| crystal | space group | case | functional | remark | enthalpy of formation [eV atom⁻¹] | observed |
|---|---|---|---|---|---|---|
| GeBi2Te4 | R3m | - | r2SCAN+rVV10 | doubtful: it includes the strain energy of another functional's geometry | -0.2 | GeBi2Te4 (R-3m): formation enthalpy = -114 kJ/mol |
| O6 Si2 Ti1 | C2, monoclinic | - | DFT (r2SCAN) | doubtful: it includes the strain energy of another functional's geometry | -3.1 | - |
| Tl6Al5GaS3Se9 | P31m | - | PBE+D3(BJ) | - | -0.4 | - |
| Br1 Co2 P1 | P-6m2, hexagonal | - | DFT-LDA | doubtful: it includes the strain energy of another functional's geometry | -0.4 | - |
| GaAl3N4 | P3m1 | - | DFT (PBEsol) | - | -1.3 | - |
| Cs2PbSnBr4Cl2 | I4/mmm | - | DFT (PBEsol) | - | -1.4 | - |
| Bi2 Ge1 Se2 Te2 | R3m, rhombohedral | isolated sheet, 1L nanosheet | rev-vdW-DF2 | - | -0.2 | - |
| TaNb2AlCN3 | Pmm2 | - | LAK | doubtful: it includes the strain energy of another functional's geometry | -0.8 | - |
| TaNbC2 | Pm | - | DFT (r2SCAN) | - | -0.2 | - |
| Cd2 Hg1 S2 Se3 Zn2 | Cm, monoclinic | - | PET-OMAD-S (machine-learned potential) | - | -0.6 | - |
| Ga1 In2 P3 | P3m1, trigonal | - | PET-OMAD-S (machine-learned potential) | - | -0.2 | - |
| Au6 Mo1 Pt6 W3 | I4mm, tetragonal | - | DFT (PBEsol) | doubtful: it includes the strain energy of another functional's geometry | 0.3 | - |
| Fe2 O12 S3 | R-3, rhombohedral | - | DFT (PBEsol) | - | -1.4 | formation enthalpy = -2583 kJ/mol (298.15 K) |
| As1 Bi1 Sb2 Se1 Te5 | Cm, monoclinic | - | PBE+D3(BJ) | - | -0.1 | - |
| C1 Ge9 Sn2 | Cm, monoclinic | - | SevenNet-l3i5 (machine-learned potential) | - | 0.2 | - |
| Mo1 Ta1 | Cmmm, orthorhombic | - | PET-OMat-S (machine-learned potential) | - | -0.1 | - |
| γ-Y2Si2O7 | - | - | DFT (PBEsol) | - | -3.3 | - |
| Si1 Sn1 | Imm2, orthorhombic | - | PET-OMat-S (machine-learned potential) | - | 0.1 | - |
| rock-salt BaO | Fm-3m, cubic | - | DFT (r2SCAN) | - | -2.7 | formation enthalpy = -553.5 kJ/mol (NaCl type, 298 K) |
| Ni1 Pt1 Ru2 | P4mm, tetragonal | - | DFT (PBEsol) | doubtful: it includes the strain energy of another functional's geometry | 0.0 | - |
| Hf1 O8 Ru1 Ta1 Ti1 | P-1, triclinic | - | DFT (r2SCAN) | - | -2.9 | - |
| Pd4SiGe3 | Pm | - | DFT (PBEsol) | - | -0.5 | - |
| Hf2ZrPtS8 | P-1 | - | DFT-LDA | - | -1.4 | - |
| Al1 As4 Ga1 In2 | Pm, monoclinic | - | DFT-LDA | - | -0.3 | - |